Simulation summary

We ran HSE06 hybrid DFT on HfCa₆Se₇S (space group I4mm) (remark: doubtful: it includes the strain energy of another functional's geometry) and found that its energy of mixing from Ca6HfS8 and Ca6HfSe8 in the Fm-3m structure is 3.224 meV/atom.